Task: estimate the LAK result for SrPbHf2Si6O18 [P312, no. 149] (remark: doubtful: it includes the strain energy of another functional's geometry).
Answer: PbHfSi3O9–SrHfSi3O9 mixing energy (P-6c2 endmembers as reference) -0.108 meV per atom